Computed values

rhombohedral Ca2SrUO6 (space group R-3) was studied in GGA-PBEsol (remark: doubtful), where its hole mass (harmonic mean over directions) equals 2.175 m_e.
alpha-krypton difluoride was studied in rVV10 (remark: doubtful), where its hole mass (harmonic mean over directions) equals 3.084 m_e.
Within LDA, orthorhombic B6NP5 (space group Pmm2) (+3% (001) biaxial strain, out-of-plane dimension fixed) is found to have a hole mass (harmonic mean over directions) of 0.303 m_e.
Within r²SCAN, rhombohedral Rb3TaSeTe3 (space group R3m) is found to have a hole mass (harmonic mean over directions) of 0.886 m_e, an elastic constant C11 of 16.77 GPa, an elastic constant C12 of 9.70 GPa, an elastic constant C13 of 8.55 GPa and an elastic constant C33 of 24.37 GPa.
Within WC, orthorhombic CsMg3CdAs3 (space group Pmm2) is found to have a hole mass (harmonic mean over directions) of 0.373 m_e.
scheelite calcium tungstate (under biaxial strain of +1% in the (100) plane) was studied in GGA-PBEsol (remark: doubtful), where its hole mass (harmonic mean over directions) equals 2.034 m_e.
Within r²SCAN, trigonal lithium hexafluorosilicate (space group P321) (remark: doubtful) is found to have a hole mass (harmonic mean over directions) of 4.671 m_e.
Within r²SCAN+rVV10, tetragonal LiCaBN2 (space group I-4m2) (remark: doubtful) is found to have a hole mass (harmonic mean over directions) of 3.334 m_e.
monoclinic Pd2GeO6 (space group C2/m) was studied in MS-PBEl, where its hole mass (harmonic mean over directions) equals 2.383 m_e.
cubic SiN2 (space group Pa-3) (under biaxial strain of +2.4% in the (001) plane) was studied in GGA-PBEsol (remark: doubtful), where its hole mass (harmonic mean over directions) equals 0.706 m_e.
Within LDA, monoclinic ordered Ba0.5Sr0.25Ca0.25Te (space group P2/m) is found to have a hole mass (harmonic mean over directions) of 0.316 m_e.
Within rVV10, triclinic C12H8N2O4 (space group P-1) (pressure: 2 GPa) (remark: doubtful) is found to have a hole mass (harmonic mean over directions) of 4.593 m_e.
monoclinic C3H9ClSi (space group P21/m) (applied [001]–[010] shear of +3.6%) was studied in r²SCAN (remark: doubtful), where its hole mass (harmonic mean over directions) equals 2.194 m_e.
orthorhombic KLaZr2O6 (space group Amm2) was studied in BLYP, where its hole mass (harmonic mean over directions) equals 1.443 m_e.
trigonal ordered In0.125Ga0.875Se0.625S0.375 (space group P3m1) (pressure: 3 GPa) was studied in GLLB-SC, where its hole mass (harmonic mean over directions) equals 0.334 m_e.
Within r²SCAN, rhombohedral Sr2AgO2I (space group R-3m) (same cell size and shape as Sr2AgO2Br) is found to have a hole mass (harmonic mean over directions) of 0.711 m_e and a median energy of the optical transitions of 7.384 eV.
monoclinic Mo3S4Se2 (space group Cm) (under biaxial strain of +1.5% in the (001) plane) was studied in r²SCAN+D3(BJ), where its hole mass (harmonic mean over directions) equals 0.770 m_e, its energy relative to the unstrained cell equals 2.860 meV/atom and its mean in-plane stress, positive in tension equals 1.694 GPa.
Within r²SCAN+D3(BJ)-ATM, tetragonal Ba2GaNbO6 (space group P4/mmm) (-0.8% axial strain in the [100] direction) (remark: doubtful) is found to have a hole mass (harmonic mean over directions) of 1.452 m_e.
Within GGA-PBEsol, rhombohedral ordered RbPbAs0.5P0.5 (space group R3m) is found to have a hole mass (harmonic mean over directions) of 0.410 m_e.
Within OFR2, orthorhombic HfTi2Pt4Sb4 (space group Aem2) (remark: doubtful) is found to have a hole mass (harmonic mean over directions) of 0.505 m_e.
Within r²SCAN, tetragonal ordered Mg0.25Cd0.75Te (space group P-4m2) is found to have a hole mass (harmonic mean over directions) of 0.276 m_e, a shear modulus (Hill average) of 13.98 GPa, a Young's modulus (Hill average) of 37.56 GPa, an elastic constant C11 of 62.68 GPa and an elastic constant C12 of 23.26 GPa.
monoclinic KTlO (space group C2/m) (+0.8% axial strain in the [100] direction) was studied in vdW-DF, where its hole mass (harmonic mean over directions) equals 2.003 m_e, its energy relative to the unstrained cell equals 0.130 meV/atom and its uniaxial stress, positive in tension equals 0.198 GPa.
Within r²SCAN+D4, monoclinic C8H2F4O4 (space group C2/m) (pressure: 4.5 GPa) is found to have a hole mass (harmonic mean over directions) of 3.941 m_e.
tetragonal ordered CsSrAs0.5Sb0.5 (space group P4mm) was studied in GGA-PBEsol, where its hole mass (harmonic mean over directions) equals 1.009 m_e.